First-principles data

| compound | symmetry | case | functional | remark | result |
|---|---|---|---|---|---|
| sphalerite (ZnS) | - | hydrogen–hydrogen defect pair (Hᵢ–Hᵢ), charge 0, D2d symmetry, local vibrational mode: the 4th highest of 4, a hindered rotation of H2, far from harmonic, degenerate, in a phonon gap | r2SCAN meta-GGA | its lab check passed, but had no case like this | harmonic wavenumber 228 cm-1 |
| GaAl₃P₄ | P4̄3m | boron at the phosphorus position (B_P), ordered structure, atoms exchanged with the bulk elements | HSE06 hybrid DFT | not checked against measurements | formation energy with Fermi level in mid gap 3.80 eV; most stable charge with Fermi level in mid gap -1 e; formation energy with Fermi level at valence band top (charge 0) 4.40 eV; formation energy with Fermi level at valence band top (charge -1) 4.96 eV; formation energy with Fermi level at valence band top (charge -2) 6.15 eV |
| beta-Ga₂O₃ | C2/m | nitrogen–vacancy defect pair (N_O–Vac_O), 4-fold Ga-coordinated O site (mean distance 2.01 Å) and 4-fold Ga-coordinated O site (mean distance 2.01 Å), total magnetic moment 1 μB for q = +2 and 0 μB for q = +1, metastable configuration for q = +2 | r2SCAN + one-dimensional multiphonon theory with HSE06 coupling | other routes probably dominate; depends on where the coupling is taken; such values missed their lab check badly, and real capture can be far faster | direct multiphonon capture cross-section at 300 K (electron capture at charge +2) 1.4e-17 cm² |
| HfZrO₄ | Pc | gallium–vacancy defect pair (Ga_Hf–Vac_O), polar orthorhombic phase, Hf and Zr in alternate (001) planes, charge +2, spin 1/2, on the O site with 2 Hf and 1 Zr at a mean 2.11 Å, about C1 symmetry, nucleus: O with 2 Zr at 2.13 to 2.45 Å and 2 Hf at 2.18 to 2.25 Å, 2.79 Å from the atom with the most spin | r2SCAN on HSE06 geometries | in a test radical the isotropic part was over 25% off the all-electron value | isotropic ¹⁷O hyperfine coupling a -8.10 MHz; axial ¹⁷O hyperfine coupling b (A∥ = a + 2b) -6.99 MHz |
| anatase TiO₂(001) hydroxylated to 4.7 terminal OH groups/nm² | - | O atom (bonded to H and O, and to Ti of the surface) of intact adsorbed H2O2, adsorbate coverage of 0.78 per nm² | r2SCAN ΔSCF on r2SCAN+rVV10 geometries | the real surface's full reconstruction is left out | initial-state part of the O 1s shift (relative to the substrate's own line) 2.57 eV |
| NH₂/NH-terminated a-Si₃N₄, reconstructed, then dosed with HF at 3.4 nm⁻² | - | recoil ejection of Si from the surface, kick along the outward normal to the Si atom and not to its ligands, which has 3 Si-N and 1 Si-F bonds to the surface or its ligands and lies 2.02 Å below the highest atom, 1.16 nm² cell at 0 K, one trajectory after a recoil of 19.0 eV | r2SCAN molecular dynamics | a learned potential made the glass | gain in potential energy (at 112.81 fs) 13.33 eV; gain in potential energy (at 135.27 fs) 14.22 eV |
| gas-phase formation of Al(C₂H₅)₃ and Zn(C₂H₅)Cl from Al(C₂H₅)₂Cl and Zn(C₂H₅)₂ via ligand exchange | - | - | PBE0-D3(BJ)//ωB97X-D3(BJ) | not checked against measurements; the saddle lies below the separated products | activation enthalpy at 298 K (from separated reactants, singlet path) -13.8 kJ/mol |
| gas-phase dissociative ionization e⁻ + AlMe2(OtBu) → AlMe2 + OtBu⁺ (rearranged) + 2 e⁻ | - | - | CCSD(T)//ωB97X-D3(BJ) | not checked against measurements | thermochemical threshold energy at 0 K 11.12 eV |
| out-diffusion of nitrogen at the (100) face of rhodium | - | N overlayer of areal density 10.4 nm⁻² (6 atoms per cell), most weakly held atom rising from its optimal site 2.15 to 4.3 Å beneath the surface to its optimal site no more than 2.15 Å beneath it, remainder left adsorbed | r2SCAN+rVV10 + harmonic transition-state theory on rescaled rev-vdW-DF2 geometries and vibrations | not checked against measurements; a whole plane shifted sideways, so it may depend on the slab's size | log10 of the rate constant in s⁻¹ (200 °C) 5.3; log10 of the rate constant in s⁻¹ (300 °C) 6.7; log10 of the rate constant in s⁻¹ (400 °C) 7.6 |
| HfN | Fm3̄m | osmium at the hafnium position (Os_Hf) | optB86b-vdW on r2SCAN geometries | not checked against measurements | solution energy (against bulk Os and bulk Hf) 5.76 eV |
| formation of [InBr₂(H₂O)₄]⁺ from [InBr(H₂O)₅]²⁺ and Br⁻ in water with loss of H₂O | - | - | PBE0-D3(BJ)/SMD//B3LYP-D4 with no outer waters | the same calculation in ωB97M-V/SMD missed its lab check; the method's mean absolute error on like measurements is 10.0 log units | log10 of the binding constant at 25 °C 11.3 |
| wurtzite GaN | P63mc | Mn on Ga's site next to interstitial F, charge +2, spin 1/2, about Cs symmetry, nucleus: N with 1 Mn at 1.56 Å and 1 Ga at 2.03 Å, 1.56 Å from the atom with the most spin | DD-PBE0 on HSE06 geometries | may be spin-contaminated | isotropic ¹⁴N hyperfine coupling a -18.2 MHz; axial ¹⁴N hyperfine coupling b (A∥ = a + 2b) -17.3 MHz; quadrupole coupling eQVzz/h of ¹⁴N 4.44 MHz; net spin on the atom (in its Voronoi cell) -0.391 electrons |
| hydroxylated monoclinic HfO₂ (1̄11) facet with 2.3 terminal OH and 2.3 μ-OH groups per nm² | - | surface O atom (bonded to Hf, and to C of the adsorbate; 0.6 Å above the adsorbate-free surface's top heavy atom) beside intact adsorbed Cr(CO)6, adsorbate coverage of 0.76 per nm² | HSE06 ΔSCF on r2SCAN+rVV10 geometries | its lab check passed, but had no case like this; a bond of the surface opens; less sure, as electrons probably drifted into a level that the hole pulls down | core-level O 1s binding energy (from the vacuum level of the adsorbate-free surface, calibrated to one measured line) 536.55 eV; core-level O 1s binding-energy shift (relative to the substrate's own line) 1.35 eV |
| a single Rh adatom at an A step (with a square microfacet) of Pt(111) | - | - | RPBE | the same calculation in r2SCAN+rVV10 missed its lab check on metal adatoms; functionals disagree on its spin | adsorption energy at the step's foot, from the free atom (negative if bound) -4.380 eV |
| non-crystalline SiO₂ carrying 4.1 OH per nm² of surface | - | C atom (in C6H16N2Zr; bonded to 3 H and N; one of 2 alike) of the adsorbed product of the step O-H* + O-Zr(NEtMe)3* → (O)2Zr(NEtMe)2* + HNEtMe (earlier: Zr(NEtMe)4 binds at O-H and loses NEtMe as HNEtMe), adsorbate coverage of 0.69 per nm² | r2SCAN+rVV10 | one small patch, and a learned potential made the glass; the surface is metastable, as it has a lower form; the product may have lower forms | shortest bond length C-H 1.09 Å; longest bond length C-H 1.10 Å; bond length C-N 1.45 Å; height above the adsorbate-free surface's top heavy atom -0.5 Å |
| amorphous In-Ga-Zn oxide (In:Ga:Zn = 2:1:2) | - | O atom (bonded to 2 In, 1 Ga and 1 Zn; 2.71 Å from the defect) at an O vacancy holding one H (charge -1; as H on metal; the missing O was bonded to 1 Ga and 3 Zn; nearest metals Zn at 1.7 Å, Ga at 2.1 Å, Zn at 2.5 Å, Zn at 2.8 Å and In at 2.8 Å) | r2SCAN meta-GGA | such values missed their lab check; a learned potential made the glass; it may ionize in a larger cell; metals trap two of the electrons, and in HSE06 such forms are almost never as stable as charge +1 | quadrupole coupling C_Q of ¹⁷O -2.47 MHz; field-gradient asymmetry η 0.46 |
| a-HfO₂ on a-Al₂O₃ | - | O atom (bonded to 3 Hf at 2.05 to 2.14 Å; 5.1 Å from the defect's centre; 5.8 Å into the amorphous HfO2 from the other interface) at an O vacancy (charge 0; 5.1 Å into the amorphous HfO2 from the interface) in a stack | r2SCAN ΔSCF on HSE06 geometries | atoms' shifts narrowly missed their lab check; one small model of the interface | core-level O 1s binding-energy shift (relative to the mean line inside the amorphous HfO2 without the defect) -0.42 eV |
| Al₂SbAs | P4̄m2 | rhodium at the aluminum position (Rh_Al), ordered alloy | HSE06 hybrid DFT | - | zero phonon line (hole capture at charge -1) 1.07 eV; relaxation energy (hole capture at charge -1) 0.20 eV; mean phonon energy (hole capture at charge -1) 26 meV; lower bound on the Huang Rhys factor (hole capture at charge -1) 7.5; classical barrier to nonradiative capture (hole capture at charge -1) 0.98 eV; emission peak if radiative (hole capture at charge -1) 0.88 eV |
| diffusion of the pair of substitutional Ti and a vacancy on Rh sites along the Σ5 (310)[001] symmetric tilt grain boundary in CsCl-type RhAl | - | - | RPBE | not checked against measurements; not relaxed in its magnetic state | segregation energy from the same defect in bulk RhAl (negative if bound) -1.52 eV |
| a parallel bilayer of CdI2-type ZnCl2 on GaS in AbbA BcA stacking | - | sites lettered from the bottom, anions in capitals, strained to a common lattice | rev-vdW-DF2 with spin-orbit coupling | not checked against measurements | calculated band gap 2.47 eV |
| SiH₂I₂* → SiHI₂* + H* reaction on PF₃-precovered (3.1 PF₃/nm²) RuSi(110) of CsCl type with Ru/Si termination | - | in-plane cell area 0.97 nm² | harmonic transition-state theory on RPBE//rev-vdW-DF2 | it may split as it lands; the reactant is unbound in this method, so this means little | log10 of the forward rate constant in s⁻¹ (200 °C) 12.0; log10 of the forward rate constant in s⁻¹ (300 °C) 12.2; log10 of the forward rate constant in s⁻¹ (400 °C) 12.3 |
| TiN/AlN/TiN stack in short circuit ((0001)-oriented wurtzite film, Ti-terminated (111) electrodes) | - | 8 cation planes thick, rock-salt TiN strained to fit the film, abrupt single-domain model, with 2/3 N added for each outermost cation at its top interface, polarized away from the top interface, planes counted from the interface that the polarization points away from | r2SCAN+rVV10 | not checked against measurements; an electrode reconstructed | density of states at the Fermi level in cation plane 7 0.0020 per eV per cation; density of states at the Fermi level in cation plane 8 0.0058 per eV per cation |
| N migration toward the Si/Ti-terminated (210) face of TiSi from just beneath it | - | axes b < c < a, the most weakly bound atom of an adsorbed layer of 5.1 N atoms/nm² (5 per cell), with the others left on the surface, from its most stable site up to 2.15 Å deep to that on the surface | BEEF-vdW + harmonic transition-state theory on rescaled rev-vdW-DF2 geometries and vibrations | not checked against measurements | log10 of the rate constant in s⁻¹ (200 °C) 4.9; log10 of the rate constant in s⁻¹ (300 °C) 6.3; log10 of the rate constant in s⁻¹ (400 °C) 7.3 |
| periclase (MgO) | - | hafnium at the magnesium position (Hf_Mg), charge 0, spin 1, about C2h symmetry, nucleus: O with 5 Mg at 2.04 to 2.13 Å and 1 Hf at 2.19 Å, 2.19 Å from the atom with the most spin, mean of 2 alike | HSE06 hybrid DFT | - | net p spin on the atom (in its PAW sphere) 0.018 electrons |
| unsupported (100) nanosheet comprising 6 cationic layers of orthorhombic Pca21-Hf₀.₅Zr₀.₅O₂ | - | polar axis c, Hf and Zr in alternate planes, 1×2 cell, bare, doped with 1 Ce for Hf per 51 Å² cell, dopants in the middle layers | r2SCAN+rVV10 | not checked against measurements; its sign can depend on which middle layer the dopants took | change on doping in the vacuum-level step (face with the higher vacuum level before doping minus face with the lower vacuum level before doping) 0.05 eV |
| AsH₃/AlN(101̄0) adsorption system with a bare substrate | - | coverage 1.08 per nm², reacted: split into AsH2 (on Al) and H (on N), 1 As-H bond opened | rev-vdW-DF2//r2SCAN+rVV10 | not checked against measurements; other products may be lower | reactive adsorption energy from the gas (negative if exothermic) -1.92 eV |
| porous carbon-doped oxide (SiCOH) with a methyl-to-silicon ratio of 2:3 (Si₂₇C₁₈O₄₅H₅₄ supercell) | - | reaction Si-O + H2S → Si-SH + H-O of one molecule with one Si-O bond, one bond selected for low E_TS, r = 1.61 Å, CN(attacked Si) = 4 O, CN(leaving O) = 2 Si, θ(Si–O–Si) = 146° | rev-vdW-DF2 on r2SCAN+rVV10 geometries | the same calculation in r2SCAN+rVV10 missed its lab check on reaction energies; the glass is a bond-switching model | reaction energy (from the free gas and the empty glass, negative if favourable) 0.59 eV |
| interfacial Ir at coincident Mo(001)/TiN(001) | - | areal solute density 1/0.79 nm⁻², commensurate 8:9 surface cells, θ = 45°, ε(TiN) = -0.7%, -0.7% | DFT (PBEsol) | the same calculation in r2SCAN missed its lab check; an idealized interface, with no sites tried inside the TiN | Rice-Wang change in the work of separation per solute atom (negative if embrittling) (solute on the TiN fracture surface) 5.20 eV |
| Ru | P6₃/mmc | ordered alloy formed by replacing 1 out of every 16 Ru atoms with Ti, cell formula Ru₁₅Ti, SG P6̄m2, charge 0, tensile axis [0001], other σ_ij = 0 | r2SCAN meta-GGA | run without spin, though a magnetic state lies lower at the highest stress | distance between the Ru-Ru neighbours that the load stretches most (at 0% tensile strain) 2.652 Å; distance between the Ru-Ru neighbours that the load stretches most (at 1% tensile strain) 2.669 Å; distance between the Ru-Ru neighbours that the load stretches most (at 2.5% tensile strain) 2.696 Å; distance between the Ru-Ru neighbours that the load stretches most (at 5% tensile strain) 2.745 Å; distance between the Ru-Ru neighbours that the load stretches most (at 7.5% tensile strain) 2.801 Å; distance between the Ru-Ru neighbours that the load stretches most (at 10% tensile strain) 2.896 Å |
| zinc-blende ZnTe | - | copper at the zinc position (Cu_Zn), minimum-energy configuration at every charge state | HSE06 hybrid DFT | not checked against measurements | change in formation energy at a hydrostatic volume change of -1.5% (charge 0) -31 meV; change in formation energy at a hydrostatic volume change of +1.5% (charge 0) 29 meV; change in formation energy at -2% biaxial strain in the (001) plane in the most favourable orientation (charge 0) -92 meV; change in formation energy at +2% biaxial strain in the (001) plane in the most favourable orientation (charge 0) -48 meV; change in formation energy at -1% strain under uniaxial stress along [110] in the most favourable orientation (charge 0) -44 meV; change in formation energy at +1% strain under uniaxial stress along [110] in the most favourable orientation (charge 0) -12 meV |
| V_O–2H complex near the o-HfO₂(100)/a-SiO₂ interface | - | 0.7 Å deep in the o-phase HfO₂, relative to interface 1 | HISS | one site in one model; a lower state of another sort isn't counted; not checked against measurements | passivation reaction energy (negative if exothermic) exchanging atoms with H2 molecules (Fermi level at mid-gap of orthorhombic HfO2) -0.87 eV |
| tetragonal GeO₂ | - | aluminum–gallium defect pair (Al_Ge–Ga_Ge), charge -1, spin 1/2, about Cs symmetry, nucleus: O with 1 Ge at 1.95 Å, 1 Al at 1.98 Å and 1 Ga at 2.05 Å, with the most spin | PBEsol on HSE06 geometries | - | isotropic ¹⁷O hyperfine coupling a -17.2 MHz; axial ¹⁷O hyperfine coupling b (A∥ = a + 2b) -60.9 MHz; quadrupole coupling eQVzz/h of ¹⁷O -2.29 MHz; net spin on the atom (in its Voronoi cell) 0.410 electrons |